DFT results

[DFT (LDA)] Br6 K1 Na1 Te1 in P312: average electronic part of the relative permittivity = 3.583, n_∞ (orientational average) = 1.893, signed birefringence (n_ε − n_ω) = -0.077
[DFT-r2SCAN] strontium tin oxide (SrSnO3) in Imma, [010], [100] shear strain component = +0.75%: average nearest-neighbor distance = 2.144 Å, d_min(Sr–first shell) = 2.502 Å, distance from strontium to the furthest atom in its first coordination sphere = 2.642 Å